Task: estimate the MACE-MPA-0 (machine-learned potential) result for monoclinic Sc8Te3Se9 in C2, #5.
Answer: volume 26.0 Å3/atom

Task: estimate the HISS result for tetragonal BeGeSb2(110) in I-42d, #122 (film thickness 10.3 Å).
Answer: computed energy band gap 0.63 eV

Q: What does PBEsol give for a Ta substitutional on Zn (TaZn) in chalcopyrite ZnSnAs2 (1 of 8 replaced) (remark: doubtful: the moment doesn't fit the electron count, so bands are partly filled on this k-mesh)?
A: The total magnetic moment per cell is 1.667 μ_B and the largest local magnetic moment (spin contribution) is 0.587 μ_B.

Q: What does PBEsol give for tetragonal Al5PSb4 in I-4, #82?
A: The polycrystalline transverse sound velocity is 2.812 km/s and the elastic Debye temperature θD is 310.1 K.

Task: estimate the r²SCAN+D3(BJ) result for tetragonal Ge3Si(110) in I-42d, #122 (11.9 Å film with H-terminated surfaces).
Answer: electron affinity χ 3.26 eV

Q: What does r²SCAN give for a neutral missing N atom (VN) in tetragonal ScZr2InN in P4/mmm, #123 (supercell size: 30 atoms)?
A: The density of states within about 0.4 eV of the Fermi energy is 0.653 states/eV per atom.

Task: estimate the PBEsol result for neutral Ge on the Cu site (GeCu) (5-fold site) in tetragonal La2PdCu3Ge4 in P-4m2, #115 (supercell size: 30 atoms).
Answer: density of states within about 0.4 eV of the Fermi energy 0.386 states/eV per atom

Q: What does HSE06 give for a Nb substitutional on Ru (NbRu) in tetragonal Ru2Al3 in I4/mmm, #139 (1 of 10 replaced)?
A: The density of states within about 0.4 eV of the Fermi energy is 0.205 states/eV per atom.

Q: What does r²SCAN+rVV10 give for the (010) surface of MgVO3 in Cmcm (20.3 Å film)?
A: The E_vac − E_VBM is 5.20 eV.

Q: What does HSE06 give for a neutral missing Si atom (VSi) (6-fold site) in monoclinic Sc2Cu2Si3 in P2_1/m, #11 (supercell size: 28 atoms)?
A: The density of states within about 0.4 eV of the Fermi energy is 0.259 states/eV per atom.

Q: What does HSE06 give for neutral interstitial N (N(i)) in tetragonal ZrTi2AgN in P4/mmm, #123 (30-atom supercell, elemental reference states) (remark: doubtful: it includes the strain energy of another functional's geometry)?
A: The energy of formation is -2.70 eV.

When YScO3 (amorphous) is measured, the band gap is 6.0 eV (film).
Q: What does HSE06 give for a La substitutional on Sc (LaSc) in orthorhombic perovskite YScO3 (dopant: La, 12.5%)?
A: The computed largest gap near EF is 5.918 eV and the computed energy gap between occupied and unoccupied states is 5.918 eV.

Task: estimate the r²SCAN result for orthorhombic Ba3Pd3Ga2SiGe6 in Fmm2, #42.
Answer: mean Ga–neighbor distance (5 nearest neighbors) 2.732 Å

Q: What does rVV10 give for a Sn substitutional on In (SnIn) (site 2 of 3) in rhombohedral In3GaSe4 in R3m, #160 (1 of 12 replaced) (remark: doubtful: the moment doesn't fit the electron count, so bands are partly filled on this k-mesh)?
A: The total magnetic moment per cell is 0.556 μ_B and the largest local magnetic moment (spin contribution) is 0.068 μ_B.

Task: estimate the N12 result for a neutral missing N atom (VN) in orthorhombic Ti2BN in Cmcm, #63 (supercell size: 32 atoms).
Answer: density of states within about 0.4 eV of the Fermi energy 0.448 states/eV per atom

Task: estimate the MACE-MPA-0 (machine-learned potential) result for tetragonal In2BP3 in I-4m2, #119.
Answer: G_Hill 25.41 GPa, modulus of elasticity (Hill average) 68.31 GPa, C11 110.1 GPa, C12 29.22 GPa, C13 69.84 GPa and C33 128.3 GPa

Q: What does r²SCAN give for Ti5TaRu6 in Immm?
A: The volume is 14.6 Å3/atom.

Q: What does v2-sregTM give for cubic LiMoOsAl in F-43m, #216?
A: The density of states within about 0.4 eV of the Fermi energy is 0.210 states/eV per atom.

Task: estimate the HSE06 result for a neutral W vacancy (15-fold site) in V8W5 in R-3m (52-atom cell, V-rich) (remark: doubtful: it includes the strain energy of another functional's geometry).
Answer: energy of formation 5.75 eV

Task: estimate the PBEsol+DMFT result for neutral Ni on the Ta site (NiTa) in tetragonal TaCo2Ni in P4/mmm, #123 (supercell size: 32 atoms).
Answer: maximum long-time d-shell magnetic moment in the paramagnetic phase 0.443 μ_B and max. d-shell μ_inst 1.474 μ_B

Task: estimate the PBEsol result for a neutral missing Co atom (VCo) (next to 10 Co and 2 Cu) in tetragonal Co8Cu in I4/mmm, #139 (supercell size: 27 atoms).
Answer: density of states within about 0.4 eV of the Fermi energy 1.090 states/eV per atom, spin polarization ratio near the Fermi energy -60.10 %, total magnetic moment per cell 36.68 μ_B and largest local magnetic moment (spin contribution) 1.727 μ_B

Task: estimate the PBEsol result for Cd substituting for In in Ti2Pd2InSb in Fdd2 (1 in 4) (remark: doubtful: the moment doesn't fit the electron count, so bands are partly filled on this k-mesh).
Answer: total magnetic moment per cell 0.518 μ_B and largest local magnetic moment (spin contribution) 0.097 μ_B

Q: What does PBEsol give for trigonal Cd3HgZn2Te6 in P3m1, #156?
A: The G_Hill is 16.27 GPa, the modulus of elasticity (Hill average) is 43.40 GPa, the C11 is 67.75 GPa and the C12 is 31.73 GPa.

Task: estimate the rVV10 result for a neutral missing S atom (VS) (site 2 of 3) in monoclinic NbW2S3Te3 in Cm, #8 (27-atom supercell, elemental reference states).
Answer: energy of formation 3.06 eV